Within rev-vdW-DF2, Co(CO)2 adsorbed on Si-terminated CoSi2(111) precovered with 2.7 Co per nm² (1.12 nm² cell) (remark: this method missed its lab check on clean surfaces; the program warned about an electronic state) is found to have a reaction energy to form it from solid cobalt and gaseous CH4, H2O and H2 of 2.30 eV and a change in adsorption energy relative to the clean surface (positive = weaker binding) of 0.18 eV.
The band of the symmetric Mo-F stretch of F bonded to Mo (mixed with the Al-O stretch of O bonded to three Al and Mo; one mode per cell) at the reacting site after the step MoF6 → MoF5* + F* on (0001)-oriented α-Al2O3 with a bare surface (1.4 nm² cell) was studied in r2SCAN+rVV10 (remark: not checked against measurements; the product may have lower forms; less sure, as it couples to atoms that were held), where its IR band intensity per simulation cell (electric field along the surface normal) equals 4.9 km/mol.
Within PBEsol on r2SCAN geometries, germanium interstitial in amorphous W64B20N16 (relaxed from the largest voids, mean over sites) (remark: the same calculation in r2SCAN missed its lab check; a learned potential made the glass; a lower path may be missing; the glass settled further at some sites; single hops understate the barrier to diffusion) is found to have a minimum single-hop barrier of 1.81 eV and a solution energy at the saddle point of the lowest-barrier hop, relative to bulk Ge of 2.42 eV.
Within LAK on r2SCAN geometries, an In atom (bonded to 5 O; to 6 O without the defect; 2.35 Å from the defect) at an O vacancy (charge +2; the missing O was bonded to 2 In and 2 Zn; nearest metals Zn at 2.2 Å, In at 2.3 Å, In at 2.5 Å, Zn at 2.5 Å and In at 3.4 Å) in amorphous InGaZnO_x (In/Ga/Zn molar ratio 10/1/1) (remark: such values missed their lab check, which had only other elements; a learned potential made the glass) is found to have an indium-115 quadrupolar coupling C_Q of 242 MHz.
The band of the Si-O stretch of OH bonded to Hf and Si (mixed with the torsion of OH bonded to Si; 2 modes per cell) at the reacting site before the step Hf-O-H* + AlMe3 → Hf-O-AlMe2* + CH4 (earlier: HfCl4 binds at O-H and loses Cl as HCl, then H2O replaces the grafted group's Cl with OH, releasing HCl (three times)) on low-cristobalite SiO2(101) (single-silanol coverage: 4.9 nm⁻²) (1.6 nm² cell) was studied in rev-vdW-DF2, where its bond length averaged over the stretching bonds equals 1.682 Å.
Within HSE06, the Si–H complex (Si_Zr–H_i) in monoclinic zirconium oxide (charge 0, spin 1/2, about C1 symmetry, nucleus: H with 1 O at 1.00 Å, part of the defect, 1.93 Å from the atom with the most spin) (remark: this charge is never the stable one) is found to have a ¹H principal hyperfine coupling constant (smallest in magnitude) of -40.9 MHz, a ¹H hyperfine parameter A_2 (principal values ordered by magnitude) of -42.2 MHz and a largest-magnitude principal value of the ¹H hyperfine tensor of 66.8 MHz.
The S–Ta complex (S_O–Ta_Hf) in baddeleyite-type hafnium dioxide (charge -1, spin 1, on the O site with 3 Hf at a mean 2.08 Å, about C1 symmetry, nucleus: Hf with 6 O at 2.03 to 2.26 Å and 1 S at 2.53 Å, 3.49 Å from the atom with the most spin) was studied in PBEsol on HSE06 geometries (remark: hardly checked against measurements for such a metal; the isotropic part lacks core polarization), where its A_iso(¹⁷⁷Hf) equals 18.7 MHz and its ¹⁷⁷Hf dipolar HFC A_dip (A∥ = A_iso + 2A_dip) equals 0.49 MHz.
Within rev-vdW-DF2//r2SCAN+rVV10, the reaction GaCl3(g) + H* → GaCl2* + HCl(g) (exchange with a surface group; the molecule's Cl atom bonds to the surface group's H atom, and the rest of the molecule stays on the surface) at a surface P atom on GaP (001) 2x2 with H surface termination (one H on each dimer, 1.18 nm² cell) (remark: not checked against measurements) is found to have a pre-reaction adsorption energy (negative = energetically favorable) of -1.63 eV, an energy of reaction ΔE_r (reactants and products both separated) of 0.31 eV, a reaction energy from isolated reactants to adsorbed products (before desorption) of -0.07 eV and a gaseous product desorption energy of 0.37 eV.
AlCl3* dissociation to AlCl2* + Cl* on the (110) face of Al-terminated Al3Ti carrying 8.6 CH3 per nm² (1.4 nm² cell) was studied in r2SCAN+rVV10//rev-vdW-DF2 (remark: the same calculation in rev-vdW-DF2 missed its lab check on clean surfaces' barriers; the layer has a lower arrangement that the search missed; the barrier may be far too high, as the path may not begin at the reactant's lowest pose; the surface itself rearranges; counts from the reactant's rearranged layer; the top may be too high, as its layer is in a higher form than the reactant's; the layer is metastable; only an estimate, as no saddle converged), where its apparent activation barrier, referenced to the gas-phase reactant equals 1.10 eV.
Within r2SCAN, a Ga atom (neighbours O at 1.95, 2.01, 2.01, 2.02 and 2.34 Å; H at 1.54 Å; nearest metal Ga at 2.94 Å; 1.54 Å from the defect) at an O vacancy holding one H (charge -1; as H on metal; the missing O was bonded to 3 Ga; nearest metals Ga at 1.7 Å, Ga at 1.7 Å, Ga at 2.0 Å, Ga at 3.3 Å and Ga at 3.3 Å) in glassy Ga2O3 (remark: such values missed their lab check; a learned potential made the glass; metals trap two of the electrons) is found to have a ⁷¹Ga C_Q of -29.5 MHz and an electric-field-gradient (EFG) asymmetry η of 0.46.
Within transition-state theory on rev-vdW-DF2//r2SCAN+rVV10, the etch step (*N)SiCl3 + HF(g) → *NH + SiCl3F(g) (HF breaking the last Si-N back bond; once the site has reacted with 2 HCl) on β-Si3N4(0001) with a mixed termination of 6.0 NH and 6.0 Cl per nm² (1.50 nm² cell) (remark: r2SCAN+rVV10 missed its lab check on barriers; a higher saddle may lie on the way; includes the strain of a crowded layer) is found to have a log10 of the elementary-step rate per free surface site in s⁻¹ from the gas at p = 1 Torr and T = 25 °C of -5.0, a log10 of the elementary-step rate per free surface site in s⁻¹ from the gas at p = 1 Torr and T = 250 °C of -1.9, a log10 of the elementary-step rate per free surface site in s⁻¹ from the gas at p = 1 Torr and T = 600 °C of -0.2, a common logarithm of the rate coefficient in s⁻¹ for crossing the barrier from the adsorbed state at 25 °C of 1.3 and a common logarithm of the rate coefficient in s⁻¹ for crossing the barrier from the adsorbed state at 250 °C of 5.8.
Co at the C position (Co_C) in zirconium(IV) carbide (Fm-3m, cubic) (rich limits set by the pure elements or spontaneous vacancies, ignoring other compounds) was studied in r2SCAN (remark: not checked against measurements), where its Co impurity formation energy in the Zr-rich limit, referenced to bulk Co equals 3.40 eV and its Co impurity formation energy in the C-rich limit, referenced to bulk Co equals 4.54 eV.
Within PBE0-D3(BJ)//ωB97X-D3(BJ) (ωB97X-V for some structures), the gas-phase silylation reaction MoBr4 + SiH2Cl2 → Mo(SiHCl2)Br3 + HBr (remark: not checked against measurements) is found to have a 298 K activation enthalpy for the triplet channel measured from the separated-reactant asymptote of 109.2 kJ mol⁻¹.
Within HSE06, the B–Se complex (B_Si–Se_Si) in c-elemental silicon (charge 0, spin 1/2, about Cs symmetry, nucleus: B with 3 Si at 2.07 Å and 1 Se at 2.38 Å, part of the defect, 4.1 Å from the atom with the most spin) (remark: probably depends on the cell's size; in a test radical the isotropic part was over 25% off the all-electron value) is found to have a smallest-magnitude ¹¹B A-tensor principal component of 2.59 MHz, a principal ¹¹B hyperfine coupling constant with the second-largest absolute value of 2.59 MHz, a largest-magnitude principal value of the ¹¹B hyperfine tensor of 16.6 MHz and a core spin-polarisation contribution to the ¹¹B Fermi contact term of -6.31 MHz.
the reaction AlH3(N(CH3)3)* → AlH3* + N(CH3)3* on Mo(110) precovered with 2.3 (Cp) per nm² (1.75 nm² cell) was studied in RPBE//rev-vdW-DF2 (remark: the clean surface was searched harder than the layer; the clean surface's cell may differ in width), where its change in transition-state energy from the clean surface, with both energies relative to the gas equals 0.03 eV.
Within RPBE, the N-doped Σ19(331)[1-10] symmetric tilt GB of fcc Cu (one solute atom per 1.11 nm²) (remark: only its sign in r2SCAN was checked against measurements) is found to have a ΔW_sep per solute atom (Rice-Wang), as-cleaved solute site, negative for embrittlement of -0.39 eV.
Al in an interstitial position (Al_i) in cubic cadmium(II) telluride was studied in r2SCAN+rVV10 with HSE06 band edges (remark: a lower state may be missing; a charge may not be stable; the guest may have taken a host atom's site), where its zero-phonon line energy E_ZPL for capture of a hole by the defect with charge +1 equals 0.80 eV, its reorganization energy for hole capture by the q = +1 defect equals 0.30 eV, its mean phonon energy of the q → q + 1 hole-capture transition with q = +1 equals 25 meV, its classical barrier for nonradiative hole capture in charge state +1 equals 0.20 eV and its emission linewidth at 300 K for hole capture by the +1 charge state equals 0.31 eV.
the H-transfer step from adsorbed CHCHCHCHC to the Pt(111) surface, CHCHCHCHC* → CCHCHCHC* + H* was studied in rev-vdW-DF2 (remark: not checked against measurements), where its reaction energy with each species adsorbed separately equals -0.16 eV.
Substitutional As on the Si site at the Si-core 90° Shockley partial in the basal plane of carborundum (P63mc, hexagonal) (4H polytype, Burgers vector 1/3⟨1-100⟩, line along ⟨11-20⟩, glide plane (0001), core structure: glide set, with the single-period reconstruction, one defect per 12.3 Å of line) was studied in r2SCAN (remark: not checked against measurements), where its core-site defect level (+1/0) above bulk E_v equals 1.36 eV and its core-site defect level (0/-1) above bulk E_v equals 1.62 eV.
InAlP2 (P-4m2) doped with beryllium to 6.8×10²⁰ cm⁻³ (6.25% of the indium sites) (ordered alloy, periodic array of neutral dopants, at the undoped r2SCAN lattice, no spin-orbit coupling) was studied in HSE06 on r2SCAN geometries (remark: not checked against measurements), where its change in VBM energy due to doping, with the host atom cores as reference equals 0.083 eV, its valence-band-edge spectral weight after doping equals 98 %, its Be character of the VBM equals 0.6 %, its doping-induced conduction band edge shift (aligned at the host cores) equals 0.065 eV, its CBM spectral weight equals 99 % and its beryllium character of the conduction band edge equals 1.0 %.
Within r2SCAN+rVV10, the etch step (*Ge)2(*GeF)GeF + Cl2(g) → (*Ge)2GeClF + *GeClF (Cl2 breaking the Ge-Ge dimer bond) on (100) germanium with a 2×1 dimer reconstruction and every dimer atom singly F-terminated (1.28 nm² cell) (remark: its k-points omit Γ, so the gap may be too wide) is found to have a calculated electronic gap of the starting thin slab model, counting surface states of 1.36 eV and a calculated post-reaction thin-slab bandgap (products adsorbed, surface states included) of 1.35 eV.
Within r2SCAN, interface diffusion of O along the Rh(111)‖3C-SiC(111) coincidence interface (Si-terminated 3C-SiC) (matched at 4:3 surface cells, rotated by 30°, SiC strained by 0.7% and 0.7%) (remark: this method missed its lab check; an idealized interface) is found to have an O interstitial migration barrier along [-101] of 1.87 eV and an O interstitial migration barrier along [1-21] of 1.87 eV.
the reaction NiCp(NO)* → Ni(cyclo[CCHCHCHCH])(NO)* + H* on Si-terminated NiSi2(111) precovered with 2.6 N(CH3)2 per nm² (1.15 nm² cell) was studied in rev-vdW-DF2 (remark: this method missed its lab check on clean surfaces' barriers; the barrier may be too low, as DFT didn't follow the whole path), where its forward activation barrier from the adsorbed reactant equals 1.38 eV and its apparent activation barrier, referenced to the gas-phase reactant equals 0.15 eV.
Within LAK on r2SCAN geometries, an O atom (bonded to 3 In and 1 Zn; 3.70 Å from the defect) at interstitial H (charge +1; as a hydroxyl; nearest metals In at 2.5 Å, In at 2.6 Å, Zn at 2.6 Å, In at 2.7 Å and Zn at 2.7 Å) in amorphous InGaZnO_x (In/Ga/Zn molar ratio 5/1/3) (remark: such values missed their lab check; a learned potential made the glass) is found to have a C_Q(¹⁷O) of 1.78 MHz.
Within r2SCAN, an In atom (bonded to 6 O; 2.71 Å from the defect) at interstitial H (charge +1; as a hydroxyl; nearest metals In at 2.7 Å, Zn at 2.9 Å, In at 3.0 Å, Zn at 3.0 Å and In at 3.0 Å) in amorphous InGaZnO_x (In/Ga/Zn molar ratio 2/2/1) (remark: such values missed their lab check, which had only other elements; a learned potential made the glass; includes a lasting rearrangement of the glass) is found to have an indium-115 quadrupolar coupling C_Q of -220 MHz and an electric-field-gradient (EFG) asymmetry η of 0.36.
A Ga atom (with a share of the trapped electrons; neighbours O at 1.89 and 1.96 Å; H at 1.64 Å; nearest metal Ga at 2.49 Å; 1.23 Å from the defect) at an O vacancy holding one H (charge -1; as H on metal; the missing O was bonded to 2 Ga and 1 Zn; nearest metals Ga at 1.2 Å, Ga at 1.8 Å, Zn at 2.1 Å, Ga at 3.4 Å and Ga at 3.7 Å) in non-crystalline Ga-Zn oxide of metal composition Ga:Zn = 1:1 was studied in r2SCAN ΔSCF (remark: not checked against measurements; a learned potential made the glass; metals trap two of the electrons; without the cell's charged background, about 0.2 eV higher per unit of positive charge), where its Ga 2p binding energy relative to the average for gallium in the defect-free film equals -0.22 eV.
Within rev-vdW-DF2, the CHCCCHCCHO/Ir(100) adsorption system is found to have a net adsorbate charge (Bader partitioning of the electron density) of -1.02 e, a ΔΦ_ads at an area of 1.19 nm² per adsorbate of -0.89 eV and a harmonic ν_max of the adsorbate of 3036 cm⁻¹.
Within HISS, interstitial N in HfZrO4 (Pc) (net spin 1 μB at charge -2 and 0 μB at charge -3) (remark: one charge is never the lowest (negative U); the same atoms are lower as another defect) is found to have a configuration-coordinate difference ΔQ between the q = -2 and q = -3 equilibrium geometries of 3.65 amu^½ Å and a largest single-atom relaxation between charge states -2 and -3 of 0.18 Å.
Rh (fcc) sigma-9 (114)[1-10] symmetric tilt boundary containing Mo (most stable site, one solute atom per 1.23 nm²) was studied in r2SCAN, where its shortest Mo–Rh interatomic distance involving the solute equals 2.55 Å, its Bader charge of solute Mo equals 1.08 e and its molybdenum solute atomic volume from Voronoi analysis equals 13.9 Å3.
Within r2SCAN, an O atom (bonded to 1 Ga and 3 Zn; 2.83 Å from the defect) at interstitial H (charge -1; as H on metal; nearest metals Zn at 1.6 Å, Zn at 1.7 Å, Ga at 3.3 Å, Zn at 3.4 Å and Zn at 3.5 Å) in non-crystalline Ga-Zn oxide of metal composition Ga:Zn = 1:5 (remark: such values missed their lab check; a learned potential made the glass; usually not the lowest form at this charge; includes a lasting rearrangement of the glass) is found to have a C_Q(¹⁷O) of -2.93 MHz and an electric-field-gradient (EFG) asymmetry η of 0.87.
Within binary-encounter-Bethe (BEB) theory on G0W0 levels//ωB97X-D3(BJ), gaseous SnH3Br (name: bromotrihydridotin) (remark: not checked against measurements) is found to have a total ionisation cross section σ_ion for 12 eV electrons of 0.422 Å², a total ionisation cross section σ_ion for 15 eV electrons of 2.18 Å², a total ionisation cross section σ_ion for 20 eV electrons of 4.83 Å², a total ionisation cross section σ_ion for 30 eV electrons of 7.95 Å², a total ionisation cross section σ_ion for 50 eV electrons of 9.71 Å² and a total ionisation cross section σ_ion for 70 eV electrons of 9.63 Å².
One impact of a neutral 15 eV Ar atom on bare Ru(0001) (incident along the normal, on a line that passes 0.77 Å from Ru at the top and 1.30 Å from Ru 2.0 Å below the top, slab at 0 K, depths below the host's highest atom, negative above it) was studied in r2SCAN molecular dynamics (remark: one trajectory, not a mean), where its change in potential energy ΔU at t = 204.4 fs equals 3.26 eV.